CaPd2GeSi (I4mm)
functional: r2SCAN+SOC
energy of formation: -0.78 eV/atom

Ba$_3$ZrRu$_2$O$_9$ (barium zirconium ruthenium oxide) (P6$_3$/mmc)
functional: MACE-MPA-0 (machine-learned potential)
energy of formation: -2.42 eV/atom

ZrSe$_2$I$_2$ (P$\bar{1}$)
functional: vdW-DF
remark: doubtful: it includes the strain energy of another functional's geometry
energy of formation: -1.09 eV/atom

AuCoS$_2$ (gold cobalt sulfide) (R$\bar{3}$m)
functional: PBEsol
energy of formation: -0.42 eV/atom